First-principles data

r2SCAN meta-GGA run on YAgS2 (P3m1), (11-20) surface, 4.0 Å film finished: specific surface energy = 0.55 J/m²
DFT (PBEsol) run on Li3ClI2 (Imm2), (100) surface, 8.6 Å film finished: specific surface energy = 0.16 J/m²
PET-OMAD-S (machine-learned potential) run on Pd6BBi2 (Fm-3m), (111) surface, d_slab = 19.3 Å finished: specific surface energy = 0.77 J/m²
r2SCAN+rVV10 run on AgCrTe2 (R-3m), (11-20) surface, d_slab = 5.9 Å finished: specific surface energy = 0.61 J/m²
MS-PBEl run on NbSn (Cmcm), (001) surface, 11.1 Å film (remark: doubtful: it includes the strain energy of another functional's geometry) finished: specific surface energy = 2.00 J/m²
SG4 run on V3Cr (P4/mmm), (110) surface, d_slab = 6.2 Å (remark: doubtful: it includes the strain energy of another functional's geometry) finished: specific surface energy = 3.04 J/m²
DFT-LDA run on CaZn2GaAl (I-4m2), (100) surface, d_slab = 10.1 Å (remark: doubtful: it includes the strain energy of another functional's geometry) finished: specific surface energy = 1.34 J/m²
r2SCAN meta-GGA run on Zr3Ir2PdAl3 (P-62m), (10-10) surface, 6.2 Å film finished: specific surface energy = 2.25 J/m²
DFT-LDA run on CdS (R3m), (11-20) surface, 4.1 Å film (remark: doubtful: it includes the strain energy of another functional's geometry) finished: specific surface energy = 0.44 J/m²
HSE06 hybrid DFT run on MnGaGe (I4/mmm), (001) surface, d_slab = 11.5 Å (remark: doubtful: it includes the strain energy of another functional's geometry) finished: specific surface energy = 0.63 J/m²
DFT (PBEsol) run on MoRuGe4 (P21/m), (100) surface, 18.9 Å film finished: specific surface energy = 1.36 J/m²
N12 run on NiCu8 (I4/mmm), (001) surface, d_slab = 7.1 Å (remark: doubtful: it includes the strain energy of another functional's geometry) finished: specific surface energy = 1.66 J/m²
DFT-LDA run on AgCu3 (P4/nmm), (101) surface, d_slab = 8.0 Å (remark: doubtful: it includes the strain energy of another functional's geometry) finished: specific surface energy = 2.13 J/m²
DFT (PBEsol) run on Ta4C2N (R-3m), (11-20) surface, 6.2 Å film finished: specific surface energy = 3.42 J/m²
PET-OMat-S+D3(BJ) (machine-learned potential) run on InGa5N6 (C2), (100) surface, 9.7 Å film finished: specific surface energy = 2.00 J/m²
PET-OMat-S (machine-learned potential) run on Au4Ag4Sn (I4/mmm), (110) surface, d_slab = 12.6 Å finished: specific surface energy = 0.91 J/m²
HSE06 hybrid DFT run on Nb6Cr7 (R-3m), (10-11) surface, d_slab = 8.3 Å (remark: doubtful: it includes the strain energy of another functional's geometry) finished: specific surface energy = 3.01 J/m²
MACE-MPA-0 (machine-learned potential) run on Mn3Ru2CoAs3 (Amm2), (010) surface, 11.0 Å film finished: specific surface energy = 1.29 J/m²
HSE06 hybrid DFT run on Sc4AgZn5 (P4/mmm), (110) surface, 4.6 Å film (remark: doubtful: it includes the strain energy of another functional's geometry) finished: specific surface energy = 1.27 J/m²
r2SCAN meta-GGA run on TiAlN2 (R-3m), (11-20) surface, d_slab = 5.8 Å finished: specific surface energy = 3.03 J/m²
MS-B86bl run on Sc6PtSe2 (P-62m), (10-10) surface, d_slab = 12.9 Å (remark: doubtful: it includes the strain energy of another functional's geometry) finished: specific surface energy = 0.67 J/m²
r2SCAN meta-GGA run on Sc2S (P6_3/mmc), (10-10) surface, d_slab = 14.8 Å finished: specific surface energy = 1.35 J/m²
r2SCAN+rVV10 run on Mo6Ni7 (R-3m), (10-11) surface, d_slab = 8.0 Å finished: specific surface energy = 3.30 J/m²
PET-MAD-S 1.6 (machine-learned potential) run on LaTlSeTe (R3m), (11-20) surface, d_slab = 11.2 Å finished: specific surface energy = 0.57 J/m²
PET-OMat-S (machine-learned potential) run on CrIr2Zn (P4/mmm), (110) surface, d_slab = 3.8 Å finished: specific surface energy = 2.55 J/m²
MACE-MPA-0 (machine-learned potential) run on RuRh3 (Pm-3m), (111) surface, d_slab = 8.7 Å finished: specific surface energy = 2.08 J/m²
SG4 run on Hf2TiNi (P4/mmm), (110) surface, d_slab = 4.4 Å (remark: doubtful: it includes the strain energy of another functional's geometry) finished: specific surface energy = 1.79 J/m²
DFT (PBEsol) run on Ti5In (P-62m), (10-10) surface, d_slab = 4.4 Å finished: specific surface energy = 2.23 J/m²
DFT-LDA run on In2Te (Cmcm), (010) surface, d_slab = 19.4 Å (remark: doubtful: it includes the strain energy of another functional's geometry) finished: specific surface energy = 0.46 J/m²
DFT (PBEsol) run on ordered Mn2Ga0.5Al2.5 (C2/m), (100) surface, d_slab = 17.7 Å finished: specific surface energy = 2.12 J/m²
DFT (PBEsol) run on ordered W0.5Mo0.5Ru3 (P-3m1), (10-11) surface, d_slab = 8.3 Å finished: specific surface energy = 3.24 J/m²
HSE06 hybrid DFT run on LiTl2TiCl6 (P-3m1), (10-10) surface, d_slab = 17.8 Å finished: specific surface energy = 0.05 J/m²